| crystal | space group | system | functional | result |
|---|---|---|---|---|
| tetragonal TiNb2 | I4/mmm | - | hybrid DFT (HSE06) | density of states within about 0.2 eV of the Fermi energy 1.437 states/eV per atom; average Fermi velocity 3.704 10⁵ m/s |
| MoS3 | Imma | +2% biaxial strain in the (001) plane | DFT-PBEsol | density of states within about 0.2 eV of the Fermi energy 0.638 states/eV per atom; E(ε) − E(0) 7.950 meV per atom; mean biaxial stress (tension positive) 3.505 GPa |
| tetragonal DySc4 | I4/mmm | - | DFT-PBEsol | density of states within about 0.2 eV of the Fermi energy 2.700 states/eV per atom; electron spin polarization in an energy window around E_F -36.96 %; maximum local spin moment 4.757 μB |
| orthorhombic V5Co | Cmmm | - | hybrid DFT (HSE06) | density of states within about 0.2 eV of the Fermi energy 0.656 states/eV per atom |
| fcc calcium metal | Fm-3m | +3% [111] uniaxial strain | hybrid DFT (HSE06) | density of states within about 0.2 eV of the Fermi energy 0.957 states/eV per atom; average Fermi velocity 5.678 10⁵ m/s |
| tetragonal Fe4Ir | I4/m | +3% [110] uniaxial strain | PBEsol+SOC | density of states within about 0.2 eV of the Fermi energy 0.816 states/eV per atom; maximum local spin moment 2.592 μB; maximum absolute site-resolved orbital moment m_orb 0.096 μB |
| cubic MgScIrNi | F-43m | - | vdW-DF-cx | density of states within about 0.2 eV of the Fermi energy 0.371 states/eV per atom; average Fermi velocity 4.095 10⁵ m/s |
| tetragonal BaCd2Sb | P4mm | lattice fixed to that of BaIn2Sb | DFT (r2SCAN) | density of states within about 0.2 eV of the Fermi energy 0.475 states/eV per atom; average Fermi velocity 4.551 10⁵ m/s; polarization-averaged intraband plasma energy 3.084 eV; ab-plane unscreened plasma frequency 3.226 eV; ω_p ∥ c 2.777 eV; directionally averaged resistivity–mean free path product 28.16 10⁻¹⁶ Ω m² |
| orthorhombic TiMo5 | Cmmm | lattice fixed to that of VMo5 | DFT-PBEsol | density of states within about 0.2 eV of the Fermi energy 0.461 states/eV per atom |
| orthorhombic HfRhPdAg | Pmmm | - | TPSS | density of states within about 0.2 eV of the Fermi energy 0.201 states/eV per atom; average Fermi velocity 3.666 10⁵ m/s |
| rhombohedral SrMgZn2 | R-3m | - | r2SCAN+SOC | density of states within about 0.2 eV of the Fermi energy 0.515 states/eV per atom; average Fermi velocity 5.849 10⁵ m/s |
| cubic Ag3Al | Pm-3m | lattice fixed to that of Ag3In | SCAN | density of states within about 0.2 eV of the Fermi energy 0.306 states/eV per atom; average Fermi velocity 11.82 10⁵ m/s |
| L12 NbRu3 | - | +2% [001] uniaxial strain | DFT-PBEsol | density of states within about 0.2 eV of the Fermi energy 1.090 states/eV per atom; average Fermi velocity 4.866 10⁵ m/s; E(ε) − E(0) 4.176 meV per atom; tension-positive uniaxial stress 5.074 GPa |
| orthorhombic TaTiC | Pmmn | - | DFT (r2SCAN) | density of states within about 0.2 eV of the Fermi energy 0.574 states/eV per atom; polarization-averaged intraband plasma energy 4.206 eV; directionally averaged resistivity–mean free path product 11.48 10⁻¹⁶ Ω m² |
| orthorhombic Ta5Pt | Cmmm | - | rev-vdW-DF2 | density of states within about 0.2 eV of the Fermi energy 0.762 states/eV per atom |
| cubic MgCu2Ga | Fm-3m | - | DFT (LDA) | density of states within about 0.2 eV of the Fermi energy 0.203 states/eV per atom; average Fermi velocity 12.48 10⁵ m/s |